Calculated properties

LDA run on cubic Al2Th (space group Fd-3m), nickel substitutional on aluminum (Ni_Al), site fraction 1/16 (remark: doubtful: it includes the strain energy of another functional's geometry) finished: substitution energy = 0.00 eV
PBEsol run on rhombohedral Hf4C3N (space group R-3m), chlorine substitutional on carbon (Cl_C) (site 2 of 2), site fraction 1/12 (remark: doubtful: it includes the strain energy of another functional's geometry) finished: substitution energy = 1.56 eV
r2SCAN+SOC run on ThCr2Si2-type Ir2YSi2, germanium substitutional on silicon (Ge_Si), site fraction 1/10 (remark: doubtful: it includes the strain energy of another functional's geometry) finished: substitution energy = 0.83 eV
r2SCAN+D3(BJ) run on W2Mo2S7Te (space group P3m1), P substituting for S (site 1 of 7), 1 in 21 finished: substitution energy = 1.77 eV
TPSS run on cubic CoFe7 (space group Im-3m), ruthenium substitutional on cobalt (Ru_Co), site fraction 1/4 (remark: doubtful: it includes the strain energy of another functional's geometry) finished: substitution energy = 0.64 eV
PET-MAD-S 1.6 (machine-learned potential) run on cubic ZrSrBaGeO6 (space group F-43m), lanthanum substitutional on barium (La_Ba), site fraction 1/4 finished: substitution energy = -1.06 eV
SevenNet-0 (machine-learned potential) run on PdPtTe2 (space group R3m), P substituting for Te (next to 3 Pd), 1 in 14 (remark: doubtful: it includes the strain energy of another functional's geometry) finished: substitution energy = 0.48 eV
PET-OMat-S (machine-learned potential) run on trigonal Zn6S5Te (space group P3m1), antimony substitutional on zinc (Sb_Zn) (site 2 of 6), site fraction 1/18 finished: substitution energy = 3.00 eV
PBEsol run on C14 Al2Hf, scandium substitutional on hafnium (Sc_Hf), site fraction 1/12 finished: substitution energy = -0.02 eV
rev-vdW-DF2 run on Nb2WMoSe8 (space group Pmm2), Br substituting for Se (site 2 of 4), 1 in 16 finished: substitution energy = -0.78 eV
MACE-MPA-0 (machine-learned potential) run on LiYCu4 (space group F-43m), Fe substituting for Cu, 1 in 16 finished: substitution energy = 0.69 eV
MS2 run on Al2PAs (space group R3m), Se substituting for P, 1 in 7 (remark: doubtful: it includes the strain energy of another functional's geometry) finished: substitution energy = 0.85 eV
SevenNet-0 (machine-learned potential) run on zinc-blende GeC (space group F-43m), B substituting for C, 1 in 16 finished: substitution energy = 0.23 eV
r2SCAN run on pyrochlore La2Ti2O7 (space group Fd-3m), V substituting for Ti, 1 in 8 finished: substitution energy = 2.45 eV
PBE run on B6N5P (space group Cm), O substituting for N (site 3 of 5), 1 in 15 finished: substitution energy = 1.92 eV
LDA run on hexagonal ordered Ta0.5Nb0.5N (space group P-6m2), tungsten substitutional on niobium (W_Nb) (site 1 of 2), site fraction 1/12 (remark: doubtful: it includes the strain energy of another functional's geometry) finished: substitution energy = 1.58 eV